DFT results

When Ag₅Au₄In [C2/m, No. 12] is calculated with r²SCAN, the mean Bader charge (Ag) is 0.13 e, the mean Bader charge (Au) is -0.35 e and the mean Bader charge (In) is 0.75 e.

We ran r²SCAN+U on Sr₂FeAuO₆ [C2/m, No. 12] and found that its bulk modulus is 160 GPa.

We ran r²SCAN+rVV10 on C₃₀H₄₀S₈ [P1̄, No. 2] and found that its electron effective mass is 6.70 m_e.

We ran r²SCAN on V2MnCo9 [P4/mmm] and found that its interband ε2 (3 eV) is 24 and its interband ε2 (5 eV) is 6.1.

We ran GW (G0W0 from r²SCAN) on behierite (tantalum borate) and found that its calculated band gap is 5.6 eV.

We ran r²SCAN+rVV10 on Tl₂AgNbSe₄ [Fddd, No. 70] and found that its quadrupole coupling size (Nb) is 12.9 MHz, its highest NQR line (Nb) is 1.98 MHz, its field gradient Vzz (Se) is 11.3 ×10²¹ V/m² and its field gradient's asymmetry (Se) is 0.27.

We ran r²SCAN on Ag2PdF5 [Immm] and found that its electron density of states mass is 13 m_e, its effective density of conduction states at 300 K is 1.2e+21 per cm³, its distance to the next conduction band of its spin is 0.30 eV, its hole mass is 0.50 m_e, its hole density of states mass is 4.7 m_e and its effective density of valence states at 300 K is 2.5e+20 per cm³.

We ran r²SCAN on Pd₅In₂Bi [I4/mmm, No. 139] and found that its permittivity at 633 nm (ε1) is -7.6 and its permittivity at 633 nm (ε2) is 13.

When Y₂Ni₃GaSi₄ [P4̄m2, No. 115] is calculated with r²SCAN, the mean Bader charge (Y) is 1.70 e, the mean Bader charge (Ni) is -0.87 e, the mean Bader charge (Ga) is 0.01 e and the mean Bader charge (Si) is -0.20 e.

We ran r²SCAN on Ta5Cu [C2/m] and found that its states at Fermi level with spin-orbit coupling is 0.81 per eV per atom and its cohesive energy with spin-orbit coupling is 6.84 eV/atom.

We ran r²SCAN on Pr₆Mg₂₃C [Fm3̄m, No. 225] and found that its formation energy is -0.1 eV/atom.

When Tl₂CeMgSe₄ [P2/m, No. 10] is calculated with r²SCAN+rVV10 shifted to the HSE06 gap, the refractive index at long wavelengths is 2.88, the electronic permittivity is 8.30, the refractive index at 589 nm is 3.50, the birefringence at long wavelengths is 0.214, the birefringence at 589 nm is 0.476 and the onset of direct absorption at 1 per μm is 1.78 eV.